{"compound": "Cu5 Li2 Zn5", "space_group": "Pmm2", "method": "r2SCAN, from the optical spectrum", "free-carrier plasma energy [eV]": 8.09}
{"compound": "BiSn3Te2", "space_group": "P-3m1", "method": "r2SCAN+rVV10, from the optical spectrum", "free-carrier plasma energy [eV]": 2.22}
{"compound": "C2 Cl2 Zr3", "space_group": "P-3m1", "system": "wavelength: 555, thickness: 200", "method": "PBEsol, from the optical spectrum", "free-carrier plasma energy [eV]": 3.01}
{"compound": "S8 Ta3 Ti1", "space_group": "P2/m", "method": "r2SCAN, from the optical spectrum", "free-carrier plasma energy [eV]": 3.12}